First-principles data

| compound | symmetry | system | method | remark | result |
|---|---|---|---|---|---|
| Ca5CoO6 | C2/m | substitutional fluorine impurity at the oxygen site (site 2 of 2), 1-in-18 replacement | HISS | - | theoretical energy gap between occupied and unoccupied states 2.078 eV; total spin magnetic moment of the cell 8 μ_B; highest spin moment of any atom 2.774 μ_B |
| lithium niobate-type magnesium titanate | - | substitutional antimony impurity at the titanium site, 1-in-8 replacement | DD-r2SCANH | doubtful: a hybrid seldom loses a moment, so this one has probably kept a false state from its start | theoretical energy gap between occupied and unoccupied states 0.000 eV; total spin magnetic moment of the cell 0.000 μ_B; highest spin moment of any atom 0.000 μ_B |
| Zr2TiSiO8 | Cmm2 | Sb substituting for Ti, 1 in 4 | r2SCAN+D3(BJ)-ATM | - | theoretical energy gap between occupied and unoccupied states 0.477 eV |
| clausthalite (lead selenide) | - | substitutional platinum impurity at the lead site, 1-in-16 replacement | optB88-vdW | - | theoretical energy gap between occupied and unoccupied states 0.000 eV |
| InAlPAs | P-4m2 | Cd substituting for Al, 25% Cd | HSE06 | - | theoretical energy gap between occupied and unoccupied states 0.000 eV |
| Ga2AsSb | P1 | Ge substituting for Ga (site 8 of 8), 1 in 16 | PBEsol | - | theoretical energy gap between occupied and unoccupied states 0.000 eV |
| In2Ga2PSb3 | Amm2 | Ge substituting for Ga (next to 4 Sb), 1 in 8 | HSE06 | - | theoretical energy gap between occupied and unoccupied states 0.000 eV |
| BaNiO3 (barium nickelate) | P63mc | substitutional niobium impurity at the nickel site, 1-in-6 replacement | HSE06 | - | theoretical energy gap between occupied and unoccupied states 1.510 eV; total spin magnetic moment of the cell 1 μ_B; highest spin moment of any atom 0.885 μ_B |
| Cu4Hf3Sn4 | I-42m | neutral vacancy on the copper sublattice, 33-site supercell | r2SCAN | - | theoretical energy gap between occupied and unoccupied states 0.000 eV |
| AgFeS2 (silver iron sulfide) | I-42d | neutral sulfur on the silver site, 40-site supercell | r2SCAN-L | - | theoretical energy gap between occupied and unoccupied states 0.219 eV |
| Cd3Hg2ZnSe6 | Pm | substitutional indium impurity at the mercury site (site 2 of 2), 1-in-4 replacement | SOGGA | - | theoretical energy gap between occupied and unoccupied states 0.000 eV |
| MoSTe | P-6m2 | - | HSE06+D3(BJ) | - | theoretical energy gap between occupied and unoccupied states 0.000 eV |
| HgZn3STe3 | P3m1 | neutral Hg-on-S antisite, 32-atom cell | r2SCAN | - | theoretical energy gap between occupied and unoccupied states 0.000 eV |
| MgCu2GeTe4 | I-42m | substitutional cadmium impurity at the copper site, 1-in-8 replacement | HSE06 | - | theoretical energy gap between occupied and unoccupied states 0.000 eV |
| SrBi2O4 | C2/m | substitutional ruthenium impurity at the bismuth site (site 2 of 2), 1-in-8 replacement | LDA | - | theoretical energy gap between occupied and unoccupied states 0.493 eV |
| FeSeO3F | P21/c | neutral selenium on the iron site, 48-site supercell | SOGGA11-X | not the ground state | theoretical energy gap between occupied and unoccupied states 2.579 eV; total spin magnetic moment of the cell 34 μ_B; highest spin moment of any atom 4.362 μ_B |
| In6ReO12 | R-3 | neutral vacancy on the oxygen sublattice (4-fold site), 38-site supercell | revM06 | - | theoretical energy gap between occupied and unoccupied states 3.113 eV; total spin magnetic moment of the cell 2 μ_B; highest spin moment of any atom 0.949 μ_B |
| In2Ga4As5Sb | Pm | substitutional iron impurity at the gallium site (site 1 of 4), 1-in-8 replacement | HSE06 | doubtful: the moment doesn't fit the electron count, so bands are partly filled on this k-mesh | theoretical energy gap between occupied and unoccupied states 0.000 eV; total spin magnetic moment of the cell 4 μ_B; highest spin moment of any atom 3.492 μ_B |
| B1 yttrium nitride | - | substitutional ruthenium impurity at the yttrium site, 1-in-16 replacement | r2SCAN+D3(BJ) | doubtful: the cell's symmetry or starting geometry may have kept it from a lower structure | theoretical energy gap between occupied and unoccupied states 0.000 eV |
| Ba2TbSbO6 | Fm-3m | In substituting for Tb, 1 in 4 | HSE06 | - | theoretical energy gap between occupied and unoccupied states 3.199 eV; total spin magnetic moment of the cell 18 μ_B; highest spin moment of any atom 5.870 μ_B |
| Li3VOF5 | P1 | substitutional iron impurity at the vanadium site, 1-in-4 replacement | r2SCAN | doubtful | theoretical energy gap between occupied and unoccupied states 0.309 eV |
| InSnI3 | R-3 | neutral Sn vacancy, 30-atom cell | HSE06 | - | theoretical energy gap between occupied and unoccupied states 1.206 eV |
| MgCd3Hg2Te6 | P3m1 | - | MS0 | - | theoretical energy gap between occupied and unoccupied states 0.190 eV |
| wurtzite indium nitride | - | - | LDA | - | theoretical energy gap between occupied and unoccupied states 0.000 eV |